Calculated properties

| Compound | System | Theory | Remark | IR intensity per cell with the field normal to the surface [km/mol] |
|---|---|---|---|---|
| hydroxylated (-111)-oriented monoclinic HfO2 surface with 2.3 × 10¹⁴ terminal and 2.3 × 10¹⁴ bridging OH per cm² | band of the twist of CH2 bonded to C and Si (mixed with the rock of CH3 bonded to C; the higher in wavenumber of 2 such; one mode per cell) at the reacting site after the step O-H* + Si(nPr)Cl3 → O-Si(nPr)Cl2* + HCl, cell covering 1.3 square nanometres | DFT-PBEsol | not checked against measurements; the product may have lower forms | 0.0 |